Simulation summary

orthorhombic Sr2Si in Pnma
functional: DFT-r2SCAN
shallow-acceptor binding energy (hydrogenic effective-mass model): 13.1 meV
effective acceptor Bohr radius a_A: 21.0 angstrom
E_b (hydrogenic donor): 7.4 meV
orbit radius of a donor electron in the hydrogenic model: 38.1 angstrom
static dielectric constant for point-charge screening: 24.9